First-principles data

Within GGA-PBEsol, a (11-20)-oriented surface of HfWN2 [P-6m2] (7.3 Å thick layer) is found to have an E_surf of 2.67 J/m^2. A (010)-oriented surface of CdZnSe2 [Cm] (6.2 Å thick layer) was studied in PET-OMAD-S+D3(BJ) (machine-learned potential), where its E_surf equals 0.57 J/m^2.